{"formula": "Langmuir–Hinshelwood step CH₃OH* + Cl* → CH₃O* + HCl* on the (111) surface of Ir precovered with 7.8 Cl per nm²", "case": "slab area 1.03 × 10⁻¹⁴ cm² per cell", "xc": "harmonic transition-state theory on rev-vdW-DF2", "remark": "this method missed its lab check on clean surfaces' barriers; the layer rearranges into a higher form than its reference, and a lower one may exist; the barrier may be too high, as the path starts above the reactants' lowest state; the search may have missed a lower arrangement of the layer", "log10 of the forward rate constant in s⁻¹ (200 °C, per site at unit coverages)": 1.1, "log10 of the forward rate constant in s⁻¹ (300 °C, per site at unit coverages)": 3.2, "log10 of the forward rate constant in s⁻¹ (400 °C, per site at unit coverages)": 4.7, "log10 of the backward rate constant in s⁻¹ (300 °C, per site at unit coverages)": 9.3}
{"formula": "clean W(110)", "case": "reaction [C4H10O3P]H* + Ru(EtCp)2 → [C4H10O3P]Ru(EtCp)* + EtCpH (Ru(EtCp)2 = bis(ethylcyclopentadienyl)ruthenium) at a full inhibitor layer of butylphosphonic acid (bound by BuPO3H2 → PC4H10O3* + ½ H2; 5.4 per nm²), less one molecule per cell,, 1.48 nm² supercell, gas pressure 10 Pa", "xc": "transition-state theory on r2SCAN+rVV10", "remark": "not checked against measurements; from a constrained structure, not a true saddle; the reference layer relaxed to a lower form; with estimated vibrations", "log10 of the prefactor of the reaction from the adsorbed state in s⁻¹ (250 °C)": 12.6, "log10 of the rate constant of the reaction from the adsorbed state in s⁻¹ (250 °C)": -40.6}
{"formula": "wurtzite AlN", "sg": "P63mc", "case": "C on N's site next to Si on Al's site, charge 0, atom: Si with 1 C at 1.78 Å and 3 N at 1.81 Å, part of the defect", "xc": "r²SCAN", "Bader charge of Si (ground state) [e]": 2.94}
{"formula": "*CH₃N(CH₂)NH₂ → *CH₃N(CH)NH₂ + *H over Co(0001)", "xc": "rev-vdW-DF2", "C-H distance in the transition state (breaking bond) [Å]": 1.63, "magnitude of the transition state's imaginary frequency (rigid slab) [cm-1]": 852, "net Bader charge on the adsorbate in the transition state [e]": -0.35, "zero-point correction to the forward barrier [eV]": -0.15}
{"formula": "O_i in a-In-Ga-Zn-O (In:Ga:Zn = 2:1:1)", "case": "at a site where it rests at charge 0 as a peroxide ion, with O bonded to In at 2.19 Å, In at 2.19 Å, and O bonded to Zn at 1.94 Å, Zn at 2.04 Å", "xc": "r²SCAN", "remark": "a learned potential made the glass; not checked against measurements, and a related check on crystals missed; one site in one model", "transition level above valence band (0/-2) [eV]": 0.45}
{"formula": "gaseous nitrogen trifluoride (NF3)", "case": "F atom (bonded to N; one of 3 alike), isolated, in vacuum", "xc": "r2SCAN+rVV10", "bond length F-N [Å]": 1.38}
{"formula": "SiF2 adsorbed on Si(100)-(2×1), with one Cl on each dimer atom", "case": "coverage 0.85 per nm², intact", "xc": "r2SCAN+rVV10", "remark": "at best metastable, as a reacted form is lower in r2SCAN+rVV10", "deformation energy of the surface [eV]": 0.00, "deformation energy of the adsorbate [eV]": 0.00, "interaction energy of the deformed adsorbate and surface [eV]": -0.21, "nonlocal dispersion term of the adsorption energy [eV]": -0.12, "zero-point energy change on adsorption [eV]": 0.02, "highest harmonic wavenumber of the adsorbate [cm-1]": 848}
{"formula": "amorphous indium zinc oxide with an atomic In:Zn ratio of 1:2", "case": "O atom (neighbours Zn at 1.95 Å (which has 4 O), Zn at 2.12 Å (5 O), In at 2.16 Å (5 O), In at 2.17 Å (5 O); 3.87 Å from the defect) at interstitial H (charge -1; as H on metal; nearest metals Zn at 1.6 Å, In at 2.0 Å, Zn at 2.3 Å, Zn at 2.8 Å and In at 3.3 Å)", "xc": "r²SCAN", "remark": "not checked against measurements; a learned potential made the glass; usually not the lowest form at this charge; without the cell's charged background, about 0.2 eV higher per unit of positive charge; with the core hole its sign may differ", "initial-state O 1s binding-energy shift (relative to its element's mean in the defect-free film) [eV]": -0.23, "initial-state O 1s binding-energy shift (relative to the same atom without the defect) [eV]": -0.59}